DFT results

MnSbO4 (Pbcn); r2SCAN+U; Mn 3d orbital occupancy per atom: 4.9; centre of gravity of the occupied Mn 3d states with respect to the top of the valence band: -3.71 eV; Sb 5s orbital occupancy per atom: 0.7; centre of gravity of the occupied Sb 5s states with respect to the top of the valence band: -9.12 eV; Sb 5p orbital occupancy per atom: 1.0; centre of gravity of the occupied Sb 5p states with respect to the top of the valence band: -5.83 eV
C4H6N4O8 (P-1); r2SCAN+rVV10; average Bader volume of C: 7.5 Å^3; average Bader volume of H: 5.4 Å^3; average Bader volume of O: 15.4 Å^3; average Bader volume of N: 6.0 Å^3
Nb (Fddd); r2SCAN; resistivity–mean free path product along the worst axis: 6.24 ×10⁻¹⁶ Ω m²
Hf2Rh2Cu2InAl (P-4m2); r2SCAN; R at λ = 450 nm: 49 %; R at λ = 550 nm: 33 %; R at λ = 633 nm: 41 %; R at λ = 650 nm: 45 %
ThMgPd2Ge2 (P-3m1); r2SCAN; magnitude of C_Q(Mg): 1.52 MHz; highest zero-field quadrupole resonance frequency of the Mg nuclei: 0.456 MHz; V_zz(Pd): 4.95 ×10²¹ V/m²; asymmetry parameter of the electric field gradient at Pd: 0.00; magnitude of C_Q(Pd): 79.1 MHz; highest zero-field quadrupole resonance frequency of the Pd nuclei: 23.7 MHz
Ti2RhCu (P4/mmm); r2SCAN; unscreened free-carrier plasma energy ħω_p: 3.10 eV; lowest bare plasma energy over all polarisations: 2.70 eV; lowest plasmon energy ħω_pl: 13.44 eV; localised surface plasmon Q factor (−ε_1/ε_2) for 633 nm light: 0.17; α_s (opaque sample): 43 %; T_lum (film thickness 10 nm): 33 %
C14H28CoNa2O20 (P-1); r2SCAN+U+rVV10; average Bader volume of Na: 8.5 Å^3; average Bader volume of Co: 9.3 Å^3; average Bader volume of H: 2.5 Å^3; average Bader volume of C: 8.5 Å^3; average Bader volume of O: 17.0 Å^3
Cs3KAg2Sb2 (Pm); r2SCAN+rVV10; average electron effective mass: 0.50 m_0